Calculated properties

With r2SCAN + T-matrix and Boltzmann transport, we obtain for the point defect Ga$_{B}$ in c-BAs (neutral) (remark: this method missed its lab check) a lattice thermal conductivity at 300 K (1e17 defects/cm³) of 1420 W/(m K), a lattice thermal conductivity at 300 K (1e18 defects/cm³) of 1220 W/(m K), a lattice thermal conductivity at 300 K (1e19 defects/cm³) of 597 W/(m K), a lattice thermal conductivity at 300 K (1e20 defects/cm³) of 176 W/(m K) and a lattice thermal conductivity at 300 K (1e21 defects/cm³) of 61.4 W/(m K). With PBEsol (partly with r2SCAN force constants) + T-matrix and Boltzmann transport, we obtain for the point defect Ti$_{In}$ in zinc-blende InAs (charge +1, no free-carrier scattering) (remark: the same calculation in r2SCAN missed its lab check on dopants that give free carriers; the defect's scattering is probably a little low; the host's gap nearly or wholly closes in this functional) a lattice thermal conductivity at 300 K (1e17 defects/cm³) of 20.8 W/(m K), a lattice thermal conductivity at 300 K (1e18 defects/cm³) of 20.6 W/(m K), a lattice thermal conductivity at 300 K (1e19 defects/cm³) of 19.0 W/(m K), a lattice thermal conductivity at 300 K (1e20 defects/cm³) of 12.6 W/(m K) and a lattice thermal conductivity at 300 K (1e21 defects/cm³) of 5.68 W/(m K). With HSE06 (partly with r2SCAN force constants) + T-matrix and Boltzmann transport, we obtain for the point defect Si$_{Al}$ in zinc-blende AlAs (F-43m, #216) (charge +1, no free-carrier scattering, 1e20 defects/cm³) (remark: the same calculation in r2SCAN missed its lab check on dopants that give free carriers; the defect's scattering is probably a little low) a lattice thermal conductivity at 300 K (free paths limited by boundaries to 20 nm) of 8.48 W/(m K), a lattice thermal conductivity at 300 K (free paths limited by boundaries to 100 nm) of 22.1 W/(m K) and a lattice thermal conductivity at 300 K (free paths limited by boundaries to 1000 nm) of 50.0 W/(m K). With PBEsol (partly with r2SCAN force constants) + T-matrix and Boltzmann transport, we obtain for the point defect N$_{O}$ in cubic In$_{2}$O$_{3}$ (neutral, 1 unpaired electron, 1e20 defects/cm³) (remark: the same calculation in r2SCAN missed its lab check; leaves out scattering by the defect's spin or reorientation) a lattice thermal conductivity at 300 K (free paths limited by boundaries to 20 nm) of 3.49 W/(m K), a lattice thermal conductivity at 300 K (free paths limited by boundaries to 100 nm) of 5.72 W/(m K) and a lattice thermal conductivity at 300 K (free paths limited by boundaries to 1000 nm) of 9.47 W/(m K). With r2SCAN + T-matrix and Boltzmann transport, we obtain for the point defect P$_{Ga}$ in rhombohedral GaInZnO$_{4}$ (R3m, #160) (ordered model, charge +2, no free-carrier scattering, 1e20 defects/cm³) (remark: this method missed its lab check on dopants that give free carriers; the defect's scattering is probably a little low; the real, disordered material conducts heat much less well) a lattice thermal conductivity at 300 K (perpendicular to c) of 22.8 W/(m K) and a lattice thermal conductivity at 300 K (along c) of 18.0 W/(m K). Calculations on the point defect Cl$_{i}$ in wurtzite AlN (P6$_{3}$mc, #186) (charge +1, no free-carrier scattering, 1e20 defects/cm³) with r2SCAN + T-matrix and Boltzmann transport (remark: this method missed its lab check on dopants that give free carriers; the defect's scattering is probably a little low) yield a lattice thermal conductivity at 300 K (perpendicular to c) of 141 W/(m K) and a lattice thermal conductivity at 300 K (along c) of 131 W/(m K). With r2SCAN + T-matrix and Boltzmann transport, we obtain for the point defect Ca$_{Mg}$ in rock-salt MgO (neutral, 1e20 defects/cm³) (remark: this method missed its lab check) a lattice thermal conductivity at 300 K (free paths limited by boundaries to 20 nm) of 17.8 W/(m K), a lattice thermal conductivity at 300 K (free paths limited by boundaries to 100 nm) of 28.6 W/(m K) and a lattice thermal conductivity at 300 K (free paths limited by boundaries to 1000 nm) of 38.9 W/(m K). Calculations on Cr on C's site in 3C-SiC (F-43m) (charge +1, 3 unpaired electrons, Cr relaxed off the site, like an interstitial beside a vacancy, no free-carrier scattering, 1e20 defects/cm³) with PBEsol (partly with r2SCAN force constants) + T-matrix and Boltzmann transport (remark: the same calculation in r2SCAN missed its lab check on dopants that give free carriers; leaves out scattering by the defect's spin or reorientation; may not be converged in the phonon mesh) yield a lattice thermal conductivity at 300 K (with only the defect's mass change) of 270 W/(m K).